Task: estimate the rMS-RPBEl result for Pb$_{2}$RuTaO$_{6}$ [#123].
Answer: R(589 nm) 27.55 %, real part of the complex refractive index at 589 nm 3.172, extinction coefficient k at 589 nm 0.327, real part of the complex refractive index at 193 nm 2.129 and extinction coefficient k at 193 nm 1.703

Task: estimate the GGA-PBEsol result for La$_{5}$As$_{4}$Bi [#139] (uniaxial strain ε = -2% along [110]).
Answer: R(589 nm) 35.11 %, real part of the complex refractive index at 589 nm 3.127, extinction coefficient k at 589 nm 1.498, real part of the complex refractive index at 193 nm 1.282 and extinction coefficient k at 193 nm 2.331

Q: What does r²SCAN give for NiAs-type ScTe [P63/mmc] (-1% biaxial strain in the (10-10) plane)?
A: The R(589 nm) is 21.26 %, the real part of the complex refractive index at 589 nm is 1.783, the extinction coefficient k at 589 nm is 1.146, the real part of the complex refractive index at 193 nm is 1.994 and the extinction coefficient k at 193 nm is 2.316.

Task: estimate the r²SCAN result for Mn$_{2}$Cu$_{3}$Ge [#194] (remark: not the ground state).
Answer: R(589 nm) 57.81 %, real part of the complex refractive index at 589 nm 2.787, extinction coefficient k at 589 nm 3.476, real part of the complex refractive index at 193 nm 1.417 and extinction coefficient k at 193 nm 1.970

Q: What does rev-vdW-DF2 give for Ni$_{5}$AlSe$_{2}$ [#139] (+0.75% equibiaxial strain in (001))?
A: The R(589 nm) is 61.83 %, the real part of the complex refractive index at 589 nm is 2.491, the extinction coefficient k at 589 nm is 3.730, the real part of the complex refractive index at 193 nm is 1.663 and the extinction coefficient k at 193 nm is 1.613.

Task: estimate the HSE result for SrAg$_{2}$F$_{8}$ [#97] (remark: doubtful: two programs disagree under PBEsol).
Answer: R(589 nm) 5.576 %

Q: What does B3PW91 give for Zn$_{2}$Cd$_{2}$SSe$_{3}$ [#113]?
A: The R(589 nm) is 19.31 %, the real part of the complex refractive index at 589 nm is 2.568, the extinction coefficient k at 589 nm is 0.002, the real part of the complex refractive index at 193 nm is 3.060 and the extinction coefficient k at 193 nm is 1.596.

Task: estimate the r²SCAN+D3(BJ) result for CdPbAs$_{2}$ [#40].
Answer: R(589 nm) 34.51 %, real part of the complex refractive index at 589 nm 2.959, extinction coefficient k at 589 nm 1.549, real part of the complex refractive index at 193 nm 1.192 and extinction coefficient k at 193 nm 2.158